At the DFT-PBE level, orthorhombic Ni3Zn3Sn2 (space group Pmm2, #25) (under uniaxial strain of -2% in the [001] direction) shows a density of states within about 0.2 eV of the Fermi level of 0.444 states/eV per atom, an energy relative to the unstrained cell of 0.428 meV/atom and a uniaxial stress, positive in tension of -0.079 GPa.
At the PET-OMAD-S (machine-learned potential) level, monoclinic HfTiWSi6 (space group P2, #3) (remark: without LO-TO splitting) shows a highest zone-center phonon of 397 cm-1.
According to DFT-PBEsol, HfZrO4 (space group P21) (+3% biaxial strain in the (010) plane) has a lattice constant a of 5.176 Å, a lattice constant b of 4.962 Å, a lattice constant c of 5.389 Å, a density of 8.008 g/cm³, a mean distance to the nearest neighbour of 2.074 Å and a shortest distance from Zr to its first shell of neighbours of 2.063 Å.
At the PET-OMat-S+D3(BJ) (machine-learned potential) level, tetragonal ordered AlP0.6As0.4 (space group I-4m2, #119) shows a formation energy of -0.51 eV/atom.